α-cristobalite SiO2(101) with a single-silanol surface concentration of 4.9 × 10¹⁴ cm⁻², reaction O-SiHCl2* + H2O2 → O-SiCl2(OH)* + H2O (oxidant's insertion; following O-H* + SiHCl3 → O-SiHCl2* + HCl; the grafted Si is bonded to one O of the surface), simulation box cross-sectional area: 1.63 nm2 by HSE06-D3(BJ)//r2SCAN+rVV10 with a CCSD(T) cluster correction (remark: not checked against measurements) => reactant adsorption energy (negative if bound) -0.68 eV, ΔE_rxn (separated reactants → separated products) -5.03 eV, energy of reaction with all products still adsorbed, relative to the isolated reactants -5.15 eV, gaseous product desorption energy 0.12 eV